Computed values

We ran r2SCAN+D4 on C22H18B2 (P21/c) (at 2 GPa) and found that its m$_e$* is 1.60 mₑ.
When C$_2$I$_4$O$_2$Pt$_2$ (C2/c, #15) (under 4 GPa pressure) is calculated with rVV10, the m$_e$* is 0.97 mₑ.
When Cl$_6$SiSr (Fm$\bar{3}$m, #225) (at the lattice parameters of BaSiCl$_6$) is calculated with TASK, the m$_e$* is 0.68 mₑ.
When Br$_5$In$_2$K$_3$ (I4/mmm, #139) is calculated with PBEsol, the m$_e$* is 0.32 mₑ.
We ran mBJ on SrAl2TiO6 (R32) and found that its m$_e$* is 1.49 mₑ.
When Al$_3$O$_7$Sb (R3m, #160) is calculated with PBEsol+D3(BJ), the m$_e$* is 0.47 mₑ.
When ordered SrSi$_{0.5}$Ge$_{0.5}$H$_6$ (R$\bar{3}$m, #166) (-1.2% (0001) biaxial strain) is calculated with r²SCAN, the m$_e$* is 0.32 mₑ.
We ran r²SCAN on Mg3SnSi2O8 (C2/m) (-1% biaxial strain in the (100) plane) and found that its m$_e$* is 2.03 mₑ.
When HgMg$_5$S$_4$Se$_2$ (P3m1, #156) (-4.5% (11$\bar{2}$0) biaxial strain) is calculated with WC, the m$_e$* is 0.19 mₑ.
We ran TPSS on wolframite-type gallium niobate and found that its m$_e$* is 1.05 mₑ.
We ran r²SCAN on BI$_3$ (boron triiodide) (P6$_3$/m, #176) (remark: doubtful) and found that its m$_e$* is 2.02 mₑ.
We ran r2SCAN+D3(BJ) on Al$_2$MgO$_6$Si (P$\bar{3}$m1, #164) and found that its m$_e$* is 0.48 mₑ.
We ran optB88-vdW on C$_{20}$H$_{17}$ClN$_2$O$_4$ (P1, #1) (remark: doubtful) and found that its m$_e$* is 6.21 mₑ.
We ran PBEsol on Bi$_2$OSr$_5$Te (P4/mmm, #123) and found that its m$_e$* is 0.19 mₑ.
We ran N12 on ordered ZrS$_{1.5}$Se$_{0.5}$ (Pm, #6) and found that its m$_e$* is 0.61 mₑ.
We ran PBEsol on Cl$_2$HgNO$_3$Rb (P6$_3$/mmc, #194) (at the lattice parameters of CsHgNO$_3$Cl$_2$) and found that its m$_e$* is 1.01 mₑ.